Computed values

Calculations on strontium yttrium niobate (#14) with r2SCAN yield a work of adhesion Wad on Al(001) (r2SCAN) of 1.04 J m-2, a specific interfacial energy in contact with aluminum (001) using the r2SCAN functional of 1.24 J m-2 and a wetting ratio Wad/2γ with Al(001) (r²SCAN) of 0.48. Calculations on tetragonal double perovskite barium yttrium tantalate (partner: Al(001), face: (0 0 1)) with r2SCAN yield a work of adhesion Wad on Al(001) (r2SCAN) of 0.73 J m-2 and a wetting ratio Wad/2γ with Al(001) (r²SCAN) of 0.34. Calculations on Sc₂O (#227) (partner: Al(001)) with r2SCAN yield a work of adhesion Wad on Al(001) (r2SCAN) of 2.11 J m-2, a wetting ratio Wad/2γ with Al(001) (r²SCAN) of 0.98 and a specific interfacial energy in contact with aluminum (001) using the r2SCAN functional of 0.07 J m-2. Calculations on double perovskite Sr₂YSbO₆ with r2SCAN yield a work of adhesion Wad on Al(001) (r2SCAN) of 1.49 J m-2.